gas-phase reaction Ti(NMe2)3(Me-amd) → Ti(NMe2)3 + Me-amd, Me-amd: N,N'-dimethylacetamidinato | CCSD(T)//PBE0-D3(BJ) (remark: not checked against measurements; the program warned about an electronic state) | bond-breaking enthalpy at 298 K 419.7 kJ/mol
gas-phase reaction In(NEt2)3 → In(NEt2)2 + NEt2 | ωB97M-V//PBE0-D3(BJ) (remark: not checked against measurements) | bond-breaking enthalpy at 298 K 236.2 kJ/mol | reaction free energy at 298 K and 1 bar 173 kJ/mol | reaction free energy at 500 K and 1 bar 129 kJ/mol | reaction free energy at 700 K and 1 bar 85 kJ/mol
gas-phase reaction SnH3Ph → SnH3 + Ph | ωB97M(2)//PBE0-D3(BJ) (remark: not checked against measurements) | bond-breaking enthalpy at 298 K 331.0 kJ/mol
gas-phase reaction Hf(NMe2)3(acac) → Hf(NMe2)3 + acac, acac: acetylacetonato | r2SCAN-D4//PBE0-D3(BJ) (remark: not checked against measurements) | bond-breaking enthalpy at 298 K 513.3 kJ/mol